Crystal; System; Theory; Remark; Result
rearranged form of bare monoclinic HfO2(001), then modified (O replaced by 2 F: 11.4 per nm²); recoil ejection of HfF from the surface, kick along the outward normal to the group HfF as a whole with ligands that it shared with its neighbours, which has 3 Hf-O, 3 Hf-F and 1 F-Hf bonds to the surface and whose Hf lies 1.41 Å below the highest atom, 1.06 nm² cell at 0 K, one trajectory after a recoil of 22.13 eV, the departing fragment being the kicked atoms with any ligands that hung on them, less any that have broken away; r2SCAN molecular dynamics; may be off, as the trajectory didn't conserve energy well; "magnetization inside the outgoing fragment's atomic spheres at 12.87 fs 0.00 Bohr magnetons; magnetization inside the outgoing fragment's atomic spheres at 23.47 fs 0.00 Bohr magnetons; magnetization inside the outgoing fragment's atomic spheres at 37.64 fs 0.00 Bohr magnetons; magnetization inside the outgoing fragment's atomic spheres at 53.61 fs 0.00 Bohr magnetons; magnetization inside the outgoing fragment's atomic spheres at 71.78 fs 0.00 Bohr magnetons; magnetization inside the outgoing fragment's atomic spheres at 92.08 fs 0.00 Bohr magnetons"
initially clean Si(100)-p(2×2) (asymmetric dimers) with 13.5 Cl/nm² added; recoil ejection of SiCl3 from the surface, kick along the outward normal to the group SiCl3 as a whole, which has 1 Si-Si bond to the surface and whose Si lies 1.88 Å below the highest atom, 1.18 nm² cell at 0 K, one trajectory after a recoil of 3.445 eV, the departing fragment being the kicked atoms with any ligands that hung on them, less any that have broken away; r2SCAN molecular dynamics; may be off, as the trajectory didn't conserve energy well; "magnetization inside the outgoing fragment's atomic spheres at 532.43 fs 0.11 Bohr magnetons; magnetization inside the outgoing fragment's atomic spheres at 774.89 fs 0.08 Bohr magnetons; magnetization inside the outgoing fragment's atomic spheres at 890.15 fs 0.09 Bohr magnetons"